DFT results

Q: What does DFT (r2SCAN) give for an O atom (bonded to 1 In, 1 Ga and 2 Zn; 2.90 Å from the defect) (the higher in shift of 2 such) at interstitial H (charge -1; as H on metal; nearest metals Zn at 1.7 Å, Zn at 1.7 Å, Zn at 2.6 Å, Zn at 2.8 Å and Zn at 3.3 Å) in amorphous InGaZnO4 (remark: not checked against measurements; a learned potential made the glass; usually not the lowest form at this charge; includes a lasting rearrangement of the glass; without the cell's charged background, about 0.2 eV higher per unit of positive charge; with the core hole its sign may differ)?
A: The initial-state O 1s binding-energy shift (relative to its element's mean in the defect-free film) is 0.36 eV and the initial-state O 1s binding-energy shift (relative to the same atom without the defect) is 0.02 eV.